DFT results

At the HSE06 on r²SCAN geometries level, the 48 Ga atoms in amorphous Ga-Zn oxide (Ga:Zn = 2:1) (defect-free, quenched sample 4) (remark: such values missed their lab check; a learned potential made the glass) shows an absolute gallium-71 quadrupolar coupling C_Q averaged over all gallium atoms of 17.3 MHz, a mean absolute ⁷¹Ga quadrupolar coupling constant C_Q over the 39 sites coordinated by 4 O atoms of 18.2 MHz and a mean absolute ⁷¹Ga quadrupolar coupling constant C_Q over the 9 sites coordinated by 5 O atoms of 13.2 MHz.